At the r²SCAN level, a Ge_As center in Cd3AsI3 (space group Pm) (1 in 4) shows an a of 7.547 Å, a lattice constant b of 4.427 Å, a unit cell dimension c of 7.991 Å, an average bond length at the dopant site (4 nearest neighbors) of 2.581 Å and a change in cell volume per atom of 0.109 %.